Calculated properties

aqueous cleavage of the Si-P bond of Si(OH)3-PH2 (a cluster model of phosphorus-doped silicon) by F⁻, 3 further explicit waters, etchant at 1 mol/L, associative path by LC-ωPBE-D3(BJ)/SMD//B3LYP-D4 (remark: this method missed its lab check) => Gibbs energy barrier at 25 °C (largest rise from the reactants or any minimum reached first) 48.2 kJ/mol, log10 of the Eyring rate per bond in s⁻¹ (25 °C, 1 mol/L of etchant) 4.3
Mn substitution for Ti at the (131) TB of C54 TiSi2, one solute atom per 0.73 nm², with a the shortest axis and c the longest by RPBE (remark: not checked against measurements) => Rice-Wang change in the work of separation per solute atom (negative if embrittling) (solute left where the cleavage finds it) -0.26 eV
product complex of the gas-phase ligand exchange Cu(iPr-amd) + SiH2Cl2 → CuH + SiHCl2N(C(CH3)(NCH(CH3)2))(CH(CH3)2), singlet; iPr-amd: N,N'-diisopropylacetamidinate by PW6B95-D3(BJ)//ωB97X-D3(BJ) (remark: not checked against measurements) => enthalpy at 298 K relative to the separated reactants -127.4 kJ/mol
surface reaction CCHCHCHCC(ads) + O(ads) → CCCHCHCC(ads) + OH(ads) on Rh(100) by RPBE//rev-vdW-DF2 (remark: not checked against measurements) => reaction energy (each species adsorbed separately) -0.03 eV